Simulation summary

r²SCAN molecular dynamics run on α-quartz SiO2(0001) with 9.7 geminal silanols per nm², recoil ejection of Si(OH)2 from the surface, kick along the outward normal to the group Si(OH)2 as a whole, which has 2 Si-O bonds to the surface and whose Si lies 1.00 Å below the highest atom, 1.44 nm² cell at 0 K, one trajectory after a recoil of 17.04 eV (remark: may be off, as the trajectory didn't conserve energy well) finished: Δz of Si(OH)2 at 183.05 fs = 3.51 Å, Δz of Si(OH)2 at 254.7 fs = 4.00 Å, Δz of Si(OH)2 at 310.47 fs = 4.51 Å
r²SCAN+rVV10 on rev-vdW-DF2 geometries run on bare Rh(111), ordered monolayer of the thiol C8H18S (R-SH → RS* + ½ H2, R = octyl) (remark: this kind of calculation missed its lab check) finished: coverage Γ of lowest E per molecule (tested at 4.02, 4.6 and 5.36) = 4.02 molecules/nm²
r²SCAN+rVV10 run on hydrogen-passivated (2×1) reconstruction of the silicon (001) surface, outside the reaction site, reaction H2O(g) → OH* + H* (dissociative adsorption) at the two atoms of one dimer (bare Si and bare Si), slab model with a 2.36 nm² lateral cell finished: d(O–Si) at the TS (bond formed) = 1.83 Å, d(H–Si) at the TS (bond formed) = 1.93 Å, transition-state interatomic distance of the O–H bond broken in the reaction = 1.21 Å, lower limit of the transition-state imaginary frequency = 1165 cm⁻¹
r2SCAN run on wurtzite GaN co-doped with Zn (16.7% of cation sites) and Ge (16.7% of cation sites), cell and ions relaxed to zero stress, single Ga32Zn8Ge8N48 SQS cell (remark: the same calculation in r2SCAN+rVV10 missed its lab check) finished: ε_∞ perpendicular to c = 5.63, ε_zz^∞ (z ∥ c) = 5.81